Calculated properties

At the r2SCAN+rVV10 level, the band of the bend of CH bonded to two C and Ru (mixed with the C-C stretch of CH bonded to two C and Ru; the 3rd highest in wavenumber of 6 such; 2 modes per cell) at the reacting site after the step RuCp2 → Ru(C5H5)* + C5H5* on clean Cu(111) surface (computational cell 0.9 nm² in area) (remark: such values missed their lab check in r2SCAN+rVV10; the product may have lower forms) shows a position of the band's lowest-lying mode in the harmonic approximation of 1060 cm-1 and a position of the band's highest-lying mode in the harmonic approximation of 1065 cm-1.

According to RPBE on r2SCAN geometries, Mg dissolved in tantalum nitride in P-6m2 (chemical potentials bounded by the elemental phases or spontaneous vacancy formation, competing compounds not considered) (remark: not checked against measurements) has an activation energy for interstitial diffusion at equilibrium under Ta-rich conditions, referenced to the most stable site of 10.33 eV and an activation energy for interstitial diffusion at equilibrium under N-rich conditions, referenced to the most stable site of 12.22 eV.

At the PBEsol + harmonic transition-state theory on rescaled r2SCAN geometries and vibrations level, boron diffusing interstitially in Ru-Al compound Ru2Al3 in I4/mmm (fast-diffusion direction, parallel to the (001) plane) (remark: not checked against measurements) shows a log10 of the diffusion coefficient in m²/s at 100 °C of -30.5, a log10 of the diffusion coefficient in m²/s at 400 °C of -19.6, a log10 of the diffusion coefficient in m²/s at 800 °C of -14.6, a diffusion activation energy Q (from the slope of the Arrhenius plot at 400 °C) of 1.81 eV and a base-10 logarithm of the Arrhenius prefactor for diffusion in m²/s at 400 °C of -6.1.

According to HSE06 on r2SCAN geometries, AlP (F-43m) with Sn on 3.12% of the Al sites (7.6×10²⁰ cm⁻³) (periodic array of neutral dopants, at the undoped r2SCAN lattice, no spin-orbit coupling) (remark: not checked against measurements) has a Fermi-surface band velocity as a fraction of the undoped band's, corrected for folding by the dopant superlattice of 0.98, an unfolded spectral weight at the Fermi level of 97 %, a Sn band character at E_F of 6.5 % and a projection of the pristine host band onto the atom the dopant replaces, at the Fermi surface of 1.7 %.

At the ωB97M-V/SMD//B3LYP-D4 with no outer waters level, the [Pt(C2H8N2)2]2+ cation in aqueous media (square planar, singlet, ligand bound by 4 amine N; ligand, in any protonation state: ethylenediamine) shows an IAO net charge q(Pt) of 0.72 e, a mean intrinsic atomic orbital charge per ethylenediamine ligand of 0.64 e and a max q_IAO(H) of 0.351 e.

At the PBEsol level, wurtzite Zn0.67Mg0.33O with S on 8.33% of the anion sites (stress-free, one quasi-random Zn32Mg16O44S4 cell, uniform polarization reversal through the layered hexagonal structure) (remark: not checked against measurements) shows a ferroelectric switching barrier of 99.0 meV per formula unit, an E_reversed − E_initial (dopants fixed in place) of 7.7 meV per formula unit and a ½ΔP on switching, c-axis component of 80.2 μC cm⁻².

According to TASK on r2SCAN geometries, the F-43m InP host with titanium incorporated at 3.12% of the indium lattice positions (6.1×10²⁰ cm⁻³) (periodic neutral dopants, r2SCAN+rVV10 lattice of the undoped material, dopant site symmetry -42m, SOC not included) (remark: not checked against measurements; another form is close in energy, and other methods may prefer it) has a first moment of the lowest minority-spin Ti d conduction-band level above the VBM of 2.22 eV, a bottom of the lowest Ti d level in the minority-spin channel of the conduction band, relative to the valence band maximum of 2.17 eV, a top of the lowest titanium d level, minority spin, in the conduction band, above the valence band edge of 2.28 eV, a filling of the lowest minority-spin Ti d level in the conduction band of 0.0 % and a Ti-projected weight of the lowest spin-minority Ti d state in the conduction band of 70 %.

At the ωB97X-D3(BJ) level, the protonolysis reaction AlCl3(g) + CH3CH2OH(g) → Al(CH3CH2O)Cl2(g) + HCl(g) shows an interatomic distance R(Al-O) of the newly created bond in the first product of 1.67 Å, a Mayer bond order of the new Al-O bond in the first product of 1.26, a net atomic charge of Al in the first product by Hirshfeld partitioning of 0.60 e, a length of the newly formed H–Cl bond in the second product of 1.28 Å and a Mayer bond order between the newly bonded H and Cl atoms in the second product of 0.99.

At the r2SCAN with semicore states level, the 102 O atoms in amorphous mixed oxide of indium, gallium and zinc in the atomic proportions 2:3:1 (defect-free, melt-quenched sample 4) (remark: such values missed their lab check; a learned potential made the glass) shows an average absolute nuclear quadrupole coupling constant C_Q of ¹⁷O across all sites of 4.36 MHz, a mean absolute ¹⁷O C_Q of the 72 OM3 sites (M = metal) of 4.98 MHz and a mean absolute ¹⁷O C_Q of the 29 OM4 sites (M = metal) of 2.81 MHz.

According to HSE06, the hydrogen-barium pair (H_{i}–Ba_{Hf}) in monoclinic hafnium oxide in P21/c (charge 0, spin 1/2, about C1 symmetry, nucleus: O with 1 O at 2.04 Å and 4 Hf at 2.12 to 2.77 Å, with the most spin) (remark: this charge is never the stable one) has an oxygen-17 hyperfine interaction tensor eigenvalue closest to zero of 2.06 MHz, an oxygen-17 hyperfine interaction tensor eigenvalue with the middle absolute value of 3.77 MHz, a ¹⁷O principal hyperfine coupling constant (largest in magnitude) of -259 MHz and a core-polarization contribution to the ¹⁷O isotropic hyperfine coupling constant of 75.2 MHz.

At the r2SCAN with semicore states level, a Ga atom (bonded to 4 O at 1.86 to 1.91 Å) in amorphous Ga-Zn-O with Ga:Zn = 2:1 (defect-free, melt-quenched sample 6) (remark: such values missed their lab check; a learned potential made the glass) shows a ⁷¹Ga C_Q of -20.6 MHz.

According to HSE06, a single oxygen vacancy near the interface between (100)-oriented orthorhombic HfO2 and the amorphous SiO2 beneath it (4.6 Å deep in the a-SiO2 layer measured from interface 2, bonded to 2 Si) (remark: one site in one model; not converged with the cell's size; this method missed its lab check; includes rebonding) has a ΔQ between the relaxed geometries of charge states +2 and 0 of 17.7 amu^½ Å.

According to r2SCAN, the F-43m GaAs host with phosphorus incorporated at 3.12% of the arsenic lattice positions (6.9×10²⁰ cm⁻³) (non-SOC calculation, ordered array of neutral impurities, host at its undoped r2SCAN lattice constants) (remark: not checked against measurements) has a conduction band energy at the L point with respect to the CBM in the pristine host of 0.409 eV and a change with doping in the height of the L valley above the conduction band edge of -0.004 eV.

At the ωB97M-V//r2SCAN+rVV10 level, the ligand transfer F* + Si(CH3)4 → CH3* + SiF(CH3)3, which hands CH3 to a top Ga atom (originally bonded to 3 N and 3 F) on GaN(0001) with three F for every four top Ga atoms (periodic surface cell, 1.40 nm² in area) (remark: not checked against measurements; other bonds change too; the polar slab has an unscreened field) shows an energy change from the most tightly bound state found to the separated products of 1.44 eV.

At the r2SCAN with HSE06 band edges level, an interstitial potassium atom (K_{i}) in zinc-blende boron phosphide (growth conditions chosen to minimise the dopant's formation energy, K chemical potential -0.54 eV referenced to the element) (remark: a lower state may be missing; the defect may not keep this charge in a larger cell; not converged with the cell's size; not checked against measurements) shows an E_f(q = -1, E_F = E_VBM) of 14.58 eV.

According to r2SCAN+rVV10, the polar Pca2₁ phase of HfO2 with 6.25 cat.% Lu and compensating vacancies on 1.56% of O sites ((111) film with ε_xx = ε_yy = +2% in the film plane, one Hf30Lu2O63 SQS supercell, homogeneous reversal, former spacer layers carrying the polarization afterwards and former polar layers acting as spacers) (remark: not checked against measurements; another path to the same state is lower) has a ferroelectric switching barrier of 75.9 meV per formula unit.

At the r2SCAN+rVV10 level, a Cl atom (bonded to P; one of 3 alike) of intact adsorbed PCl3 on Ru(0001), with a full layer of H in fcc hollows (coverage 0.99 per nm²) shows a bond length d(Cl-P) of 2.04 Å and a height relative to the topmost heavy atom of the surface before adsorption of 3.6 Å.

According to PBEsol, Pca2₁ Hf0.75Zr0.25O2 with 3.12% Si on the cation sites (no applied stress, one SQS realization with cell contents Hf23Zr8SiO64) has a mean strain-clamped static permittivity, electronic plus ionic of 24.3, a static dielectric constant along the long a axis at fixed strain of 20.8, a static relative permittivity ε_r along the b axis at constant strain of 27.2 and a static relative permittivity ε_r along the polar c-axis at constant strain of 24.9.

At the r2SCAN with a full core hole level, an O atom (neighbours Zn at 1.89 Å (which has 4 O), Zn at 2.01 Å (4 O), Zn at 2.02 Å (4 O), In at 2.31 Å (5 O); 3.3 Å from the defect) at an O vacancy (charge +2; the missing O was bonded to 2 In and 2 Zn; nearest metals In at 2.1 Å, Zn at 2.4 Å, In at 2.5 Å, Zn at 2.7 Å and Zn at 2.9 Å) in amorphous mixed oxide of indium, gallium and zinc in the atomic proportions 5:1:3 (remark: such values missed their lab check; a learned potential made the glass; includes a lasting rearrangement of the glass) shows an O K-edge NEXAFS onset shift referenced to the same atom without the defect of -0.15 eV and an O K-edge XAS spectral centroid relative to that of the same atom in the absence of the defect of 0.08 eV.

According to LAK on r2SCAN geometries, an O atom (bonded to 2 In and 2 Zn; to 2 In and 3 Zn without the defect; 4.00 Å from the defect) at an O vacancy with one H 2.6 Å away (charge -1; as H on metal; the missing O was bonded to 2 In and 1 Zn; the metals nearest to the vacant site are Zn at 1.7 Å, In at 1.7 Å, In at 1.9 Å, In at 3.2 Å and Zn at 3.7 Å) in amorphous In-Zn oxide (In:Zn = 1:2) (remark: such values missed their lab check; a learned potential made the glass; metals trap two of the electrons, and in HSE06 such forms are almost never as stable as charge +1) has an oxygen-17 quadrupolar coupling C_Q of 2.16 MHz.

According to rev-vdW-DF2 on r2SCAN+rVV10 geometries, the reaction Si-O + HBr → Si-Br + H-O of one molecule with one Si-O bond in fluorosilicate glass (SiOF) with 7% F (modelled as Si36F8O68) (at one 1.63 Å bond picked for a low product, with the attacked Si bonded to 4 O, and the leaving O to 2 Si at an angle of 128° to the bond) (remark: not checked against measurements; the glass is a bond-switching model) has an energy of the pre-reaction complex relative to the gas-phase molecule and the bare glass of 0.24 eV.

According to HSE06 ΔSCF on r2SCAN+rVV10 geometries, a surface Si atom (bonded to 3 Si, and to Si of the adsorbate; 1.9 Å below the adsorbate-free surface's top heavy atom) beside reacted SiF2 (turned into ClF2Si (with Cl from the slab, on Si)) on Si(100)-(2×1), with one Cl on each dimer atom (coverage 0.85 per nm²) (remark: its lab check passed, but had no case like this; other products may be lower) has a Si 2p3/2 core ionization energy (relative to the vacuum level of the surface with no adsorbate, calibrated using one experimental peak) of 105.20 eV and a XPS chemical shift of Si 2p3/2 from the substrate component of 0.13 eV.

According to r2SCAN-D4/SMD//B3LYP-D4 with no outer waters, the aqueous conversion of [Fe(C2H8N2)(OH)(H2O)3]⁺ (distorted octahedral, quintet, ligand bound by 2 amine N) to [Fe(C2H8N2)(OH)(H2O)]⁺ (tetrahedral, quintet, ligand bound by 2 amine N) (balanced by liquid water; ligand, in any protonation state: ethylenediamine) (remark: not checked against measurements) has a standard Gibbs energy change at 25 °C of 6.0 kJ mol⁻¹.

According to r2SCAN, a Zn atom (bonded to 3 O; to 4 O without the defect; 1.55 Å from the defect) at an O vacancy (charge 0; the missing O was bonded to 1 In and 3 Zn; nearest metals Zn at 1.6 Å, Zn at 1.8 Å, Zn at 1.8 Å, In at 2.6 Å and Zn at 3.1 Å) in amorphous In-Zn-O with In:Zn = 1:3 (remark: not checked against measurements; a learned potential made the glass; with the core hole its sign may differ) has an initial-state Zn 1s core-level binding energy shift relative to the Zn average in the defect-free film of 0.70 eV and an initial-state zinc 1s core-electron binding energy minus that of the same atom without the defect of 0.69 eV.

According to rev-vdW-DF2, the band of the bend of OH bonded to Si (mixed with the bend of CH bonded to two C and Hf; Si-O stretch of O bonded to Hf and Si; the higher in wavenumber of 2 such; one mode per cell) at the reacting site after the step O-H* + Hf(MeCp)2Me(OMe) → O-Hf(MeCp)2(OMe)* + CH4 on SiO2(101) (α-cristobalite, 4.9 single silanols/nm²) (computational cell 1.6 nm² in area) (remark: not checked against measurements; the product may have lower forms) has an infrared intensity I_⊥ (per cell, field perpendicular to the surface plane) of 28 km/mol.

At the rev-vdW-DF2 level, the band of the Ga-O stretch of OH bonded to Ga (4 modes per cell) at the reacting site before the step O-H* + SiMe3(NMe2) → O-SiMe3* + HNMe2 on GaAs(110) with all Ga on-top sites singly occupied by OH and all As on-top sites by H (computational cell 1.4 nm² in area) shows a d_avg of the bonds involved in the stretching mode of 1.837 Å.

At the r2SCAN+rVV10 level, (001)-oriented polar orthorhombic Hf0.5Zr0.5O2 (space group Pca2_1) between short-circuited oxygen-terminated IrO2(100) electrodes (8 cation planes thick, ordered alloy, rutile IrO2 strained to fit the film, abrupt single-domain model, polarization counted from cubic fluorite, with 1/2 O added for each outermost cation at its top interface, polarized toward the top interface, at the interface that the polarization points away from) (remark: not checked against measurements; an electrode reconstructed) shows an area-normalised count of contacts from film oxygen to electrode iridium of 7.6 per nm², a closest O(film)···Ir(electrode) contact of 1.84 Å, a mean separation of film O and electrode Ir atoms in contact across the interface of 1.91 Å, an area-normalised count of contacts from film zirconium to electrode oxygen of 3.8 per nm², a closest Zr(film)···O(electrode) contact of 2.20 Å and a mean separation of film Zr and electrode O atoms in contact across the interface of 2.27 Å.

At the PBEsol on r2SCAN geometries level, a substitutional hafnium dopant (HfRe) in rhenium in P63/mmc (remark: not checked against measurements) shows a Hf defect formation energy (reference: elemental bulk Hf) of 0.87 eV.

At the binary-encounter-Bethe (BEB) theory on G0W0 levels//ωB97X-D3(BJ) level, gaseous AsH(tBu) (name: (tert-butyl)hydridoarsenic) (remark: not checked against measurements) shows a total ionization cross section at an incident electron energy of 10 eV of 0.311 Å², a total ionization cross section at an incident electron energy of 12 eV of 1.04 Å², a total ionization cross section at an incident electron energy of 15 eV of 2.94 Å², a total ionization cross section at an incident electron energy of 20 eV of 6.82 Å², a total ionization cross section at an incident electron energy of 30 eV of 12.2 Å² and a total ionization cross section at an incident electron energy of 50 eV of 16.0 Å².

At the r2SCAN-D4//ωB97X-D3(BJ) level, the gas-phase ion-pair formation e⁻ + SeCl(OtBu) → Se(OtBu)⁺ + Cl⁻ + e⁻ (remark: not checked against measurements) shows an E_th (thermochemical, 0 K) of 7.17 eV.

At the r2SCAN+rVV10 level, a neutral As atom on C's site in adsorbate-free diamond(001)-2×1 (slab model with a 1.01 nm² lateral cell) (remark: this method missed its lab check; a carrier lies partly on the slab's underside; its electronic state is in doubt; the reference's carrier lies at the surface, so it depends on that one's depth) shows an energy of the atom in the second layer relative to the ninth layer of -4.35 eV, an energy change on moving the atom from the ninth to the third layer, between dimer rows of -3.36 eV, a layer-9-to-layer-4 segregation energy, inter-row position, negative values favour segregation of -2.33 eV, a segregation energy from layer 9 to layer 4 (beneath a dimer row), negative if favorable of 0.22 eV and an E_seg(9→6), negative = favourable of -0.45 eV.

At the r2SCAN level, germanium on the silicon site (GeSi) in nickel monosilicide in Pnma (MnP-type structure, 96-site supercell) shows a Ge Bader charge of 0.23 e, a shortest Ge-Ni interatomic distance of 2.31 Å, a coordination number of Ge of 6, a defect relaxation volume of 2.8 Å^3, a lowest eigenvalue of the elastic dipole tensor of 3.0 eV and an intermediate eigenvalue of the elastic dipole tensor of 3.0 eV.